DFT results

With HSE06, we obtain for Bi on La's site in amorphous LaAlO3 (mean over sites) (remark: this method missed its lab check; a learned potential made the glass; only 1 of 6 sites gave a value) a vertical (Franck–Condon) +2 → +1 transition level above the VBM of 3.34 eV and a vertical defect level below Ec, charge state +2 to +1 of 2.03 eV.
Calculations on O vacancy in amorphous SrTiO3 (mean over sites) with HSE06 (remark: this method missed its lab check; a learned potential made the glass; only 2 of 6 sites gave a value) yield a vertical (Franck–Condon) -1 → 0 transition level above the VBM of 3.19 eV and a vertical defect level below Ec, charge state -1 to 0 of 1.71 eV.
Calculations on Co at an interstitial site (Co_i) in ZnSnO3 glass (averaged over sites) with HSE06 (remark: this method missed its lab check; a learned potential made the glass) yield a vertical (Franck–Condon) +4 → +3 transition level above the VBM of 1.01 eV, a vertical defect level below Ec, charge state +4 to +3 of 1.49 eV, a vertical (Franck–Condon) +3 → +2 transition level above the VBM of 2.22 eV and a vertical defect level below Ec, charge state +3 to +2 of 0.28 eV.
Calculations on Ru substituting for Al (Ru_Al) in AlN glass (averaged over sites) with HSE06 (remark: this method missed its lab check in oxides; a learned potential made the glass) yield a vertical (Franck–Condon) +3 → +2 transition level above the VBM of 0.77 eV, a vertical defect level below Ec, charge state +3 to +2 of 2.75 eV, a vertical (Franck–Condon) +2 → +1 transition level above the VBM of 1.09 eV, a vertical defect level below Ec, charge state +2 to +1 of 2.43 eV, a vertical (Franck–Condon) +1 → 0 transition level above the VBM of 2.29 eV and a vertical defect level below Ec, charge state +1 to 0 of 1.23 eV.
With HSE06, we obtain for Cr substituting for Al (Cr_Al) in Al2O3 glass (averaged over sites) (remark: this method missed its lab check; a learned potential made the glass; only 2 of 6 sites gave a value) a vertical (Franck–Condon) +3 → +2 transition level above the VBM of 1.39 eV and a vertical defect level below Ec, charge state +3 to +2 of 4.08 eV.
With HSE06, we obtain for Rh substituting for Hf (Rh_Hf) in HfO2 glass (averaged over sites) (remark: this method missed its lab check; a learned potential made the glass) a vertical (Franck–Condon) -1 → 0 transition level above the VBM of 0.91 eV, a vertical defect level below Ec, charge state -1 to 0 of 4.75 eV, a vertical (Franck–Condon) -1 → -2 transition level above the VBM of 5.02 eV, a vertical defect level below Ec, charge state -1 to -2 of 0.63 eV, a vertical (Franck–Condon) -2 → -1 transition level above the VBM of 1.57 eV and a vertical defect level below Ec, charge state -2 to -1 of 4.09 eV.
With HSE06, we obtain for C at an interstitial site (C_i) in SiN1.333 glass (averaged over sites) (remark: this method missed its lab check in oxides; a learned potential made the glass; only 3 of 6 sites gave a value) a vertical (Franck–Condon) +1 → +2 transition level above the VBM of -0.15 eV, a vertical defect level below Ec, charge state +1 to +2 of 4.51 eV, a vertical (Franck–Condon) 0 → -1 transition level above the VBM of 3.94 eV, a vertical defect level below Ec, charge state 0 to -1 of 0.26 eV, a vertical (Franck–Condon) -1 → 0 transition level above the VBM of 1.40 eV and a vertical defect level below Ec, charge state -1 to 0 of 2.78 eV.